DFT results

According to HSEsol, ordered Sn0.5Si0.25Ge0.25O2 (Pmmm, no. 47) (remark: doubtful: it includes the strain energy of another functional's geometry) has a mixing energy relative to SnGeO4 and SnSiO4 in the Pmmm structure of -1.794 meV per atom.